Calculations on the (100) surface of InTeZr (space group I4/mmm, no. 139) (8.0 Å thick layer) with HSE12s yield a work function of 4.38 eV. With r2SCAN+rVV10, we obtain for a neutral nickel-site vacancy (VNi) in Al4NiRh2 (space group R-3m, no. 166) (28-atom supercell, elemental reference states) a formation energy of 1.62 eV. With PET-OMat-S (machine-learned potential), we obtain for Ta3NbAu8 (space group Immm) a transverse speed of sound in a polycrystal of 1.934 km/s and an elastic Debye temperature of 249.1 K. Calculations on CdZn4S5 (space group Imm2) with Stillinger-Weber (force field) yield a lowest optical phonon at the zone centre (negative if imaginary) of 66.52 cm⁻¹.